Within TASK, a Ge dangling bond (backed by two Si and one Ge) with Sb in place of the Ge near the interface of SiO2 on relaxed Si0.5Ge0.5(001) (0.9 Å into the Si0.5Ge0.5 from interface 1) (remark: one site in one model; shallow levels aren't counted) is found to have a stable charge from the valence band maximum to the conduction band minimum of Si0.5Ge0.5 of 0.00 e.